Computed values

W at the Σ5 (210)[001] symmetric tilt grain boundary in fcc Ir, substituting on the most open Ir site, one solute atom per 0.83 nm² by r²SCAN (remark: this method missed its lab check) -> segregation energy from a substitutional site in bulk Ir (negative if bound) 0.36 eV